First-principles data

Calculations on a Ga atom (neighbours O at 1.83, 1.83, 1.97 and 2.23 Å; H at 1.70 Å; nearest metal In at 2.94 Å; 1.7 Å from the defect) at an O vacancy holding one H (charge +1; as H on metal; the missing O was bonded to 2 In and 1 Ga; nearest metals Ga at 1.9 Å, In at 2.1 Å, In at 2.7 Å, In at 3.5 Å and In at 3.6 Å) in am-InGaZnO4 with LAK on r²SCAN geometries (remark: such values missed their lab check; a learned potential made the glass) yield a C_Q(⁷¹Ga) of -20.8 MHz and a η (EFG) of 0.44.